DFT results

Q: What does DFT (r2SCAN) give for UBaO₂Br₅F (P1)?
A: The magnetic moment is 0.00 μB per atom.

Task: estimate the r2SCAN+rVV10 result for ScKSe₂ (R-3m) (remark: without LO-TO splitting).
Answer: highest zone-center phonon 283 cm⁻¹

Task: estimate the GW (G0W0@r2SCAN) result for AlGaSrO₄ (P2₁) (start: r²SCAN).
Answer: computed band gap 6.63 eV

Task: estimate the r2SCAN+rVV10 result for SiH₂I₂ (Fmm2).
Answer: field gradient Vzz at I 71.05 10²¹ V/m², asymmetry η of the gradient at I 0.13 and frequency of ¹²⁷I's highest NQR line 353.3 MHz